Computed values

Crystal & Symmetry & Case & Theory & Remark & Result \\
\hline
Y–O bond cleavage in Y(OH)F(H2O)-OY(OH)2(H2O) (a cluster model of Y2O3) by HF together with H3O⁺ in aqueous solution & - & 3 further explicit waters, etchant at 1 mol/L, its parts already together, a path on which the metal first binds the new group & ωB97M-V/SMD//B3LYP-D4 & this method missed its lab check; includes the metal's uptake of water; the metal may hold too few waters; forms with a further bridge, which can be much lower, were left out & ΔG of the reactant complex vs. separated reactants (25 °C) -181.3 kJ mol⁻¹; ΔG‡(TS1) vs. separated reactants (Y–F formation, 25 °C) -176.8 kJ mol⁻¹; relative Gibbs energy ΔG of the intermediate (bond uncleaved, incoming non-water group bound to the metal, 25 °C, separated reactants as zero) -234.2 kJ mol⁻¹; ΔG(separated reactants → product complex) at 25 °C -181.1 kJ mol⁻¹ \\
pristine ruthenium (0001) substrate & - & C atom (in CH3; bonded to 3 H, and to 3 Ru of the surface; one of 2 alike) of reacted AlMe3 (split into CH3Al (on Ru) and 2 × CH3 (on Ru)), coverage 0.99 per nm² & r2SCAN ΔSCF on r2SCAN+rVV10 geometries & not checked against measurements; other products may be lower & C 1s binding energy shift relative to C bonded to 3 H and Al in gas-phase trimethylaluminum, with the work function of the adsorbate-free surface added -0.23 eV; initial-state part of the C 1s shift (relative to C bonded to 3 H and Al in gaseous AlMe3, after adding the adsorbate-free surface's work function) 3.04 eV; final-state (screening) part of the C 1s shift (relative to C bonded to 3 H and Al in gaseous AlMe3, after adding the adsorbate-free surface's work function) -3.27 eV \\
3-layer stack of GaSe in AbbA CaaC AbbA stacking & - & sites lettered from the bottom, anions in capitals & HSE06 on r2SCAN+rVV10 geometries & not checked against measurements & valence band edge position EV relative to E_vac above the slab (at 0.12 of the path from Γ to M) -5.819 eV; projected weight of the highest-energy valence band state on layer 1 from the bottom 25 %; projected weight of the highest-energy valence band state on layer 2 from the bottom 50 %; projected weight of the highest-energy valence band state on layer 3 from the bottom 25 %; Γ-valley conduction band edge Ec relative to the vacuum level on the upper side -3.575 eV; projected weight of the lowest-energy conduction band state on layer 1 from the bottom 29 % \\
clean (110) surface of tungsten & - & MoO2Cl2 adsorbed on a full inhibitor layer of trimethoxy(propyl)silane (bound by Si(nPr)(OMe)3 → SiC5H13O2* + CH2O* + ½ H2; 2.0 per nm²), 1.48 nm² cell & optB88-vdW//r2SCAN+rVV10 & not checked against measurements; the adsorbed precursor is ionized, so this holds only at about one per cell; the reference layer relaxed to a lower form & molecular adsorption energy (negative if bound) -1.30 eV \\
HfO2:Si (polar orthorhombic, Pca2_1) with Si on 3.12% of cation sites and 1.56% of O sites vacant, the vacancies uncompensated & - & stress-free, one quasi-random Hf31SiO63 cell, lowest unconstrained path found for polarization reversal in 32 formula units & r2SCAN+rVV10 & not checked against measurements; the saddle is unconfirmed; a path that begins at a vacancy wasn't tried & energy barrier for polarization reversal 86.5 meV per formula unit \\
perovskite BaTiO3 with 1 N_O and 1 F_O substitutions in 8 formula units & - & lowest arrangement found, stress-free, space group Cm, pseudocubic axes a ≤ b ≤ c, single domain at 0 K and fixed strain & PBEsol & the same calculation in r2SCAN+rVV10 missed its lab check; functionals disagree over twofold along one direction; the cell is polar, so this may be a frozen ferroelectric's response & Tr(ε_static)/3 119; static relative permittivity along the a axis 164; total (electronic + ionic) dielectric constant along b 164; εc(0) 30.4 \\
monoclinic (P21/c) Hf0.5Zr0.5O2 with Si on 6.25% of the cation sites & - & stress-free, one quasi-random Hf15Zr15Si2O64 cell & HSE06 & not checked against measurements & direction-averaged optical permittivity 4.31 \\
Σ51 (117)[1-10] symmetric tilt grain boundary in CsCl-type NiAl & - & - & r2SCAN + Landauer transport & this method missed its lab check on pure metals' clean boundaries & AR 0.492 fΩ m²; 1 − T̄ (T̄ = mean electron transmission probability) 32.7 %; G/A (Landauer) 0.6644 ×10¹⁵ S/m² \\
sinoite (disilicon dinitride oxide) & - & C_{N}–V_{N} complex, charge -1, spin 1/2, about C1 symmetry, nucleus: C with 3 Si at 1.76 Å, part of the defect, 3.06 Å from the atom with the most spin & DD-PBE0 on HSE06 geometries & - & carbon-13 contact hyperfine coupling -4.18 MHz; anisotropic ¹³C HFC A_aniso (A∥ = A_iso + 2A_aniso) -0.49 MHz; spin density integrated over the atom's Voronoi cell -0.004 electrons \\
HfZrO4 & P-1 & Cu on Hf's site, an ordered alloy, in the growth that favours it most, with chemical potentials relative to the elements of -0.47 eV for Cu and -9.21 eV for Hf & r2SCAN with HSE06 band edges & not checked against measurements & formation energy in the -3 charge state with the Fermi level at the valence band maximum 10.39 eV; defect formation enthalpy with the Fermi energy at midgap 1.03 eV \\
reaction TaCl3I(g) → TaCl3(g) + I(g) & - & - & CCSD(T)//ωB97X-D3(BJ) & not checked against measurements; includes a large, rough spin-orbit shift; a ground state's spin is unsure & dissociation energy at 0 K 2.82 eV \\
m-HfO2(010) between two W(110) contacts (5.6 extra O/nm²) & - & W atom (bonded to 1 O at 2.04 Å and 10 W at 2.71 to 3.18 Å; bonded to the added O; 4.4 Å into the electrode from the electrode's outer plane) at interstitial O (3.5 Å into the electrode from the electrode's outer plane) in a stack & r2SCAN ΔSCF & atoms' shifts narrowly missed their lab check; one small model of the interface & EB(W 4f7/2) relative to EF, calibrated to one measured peak 31.32 eV; W 4f XPS peak shift on the binding-energy scale, measured from the mean position inside the defect-free electrode 0.22 eV \\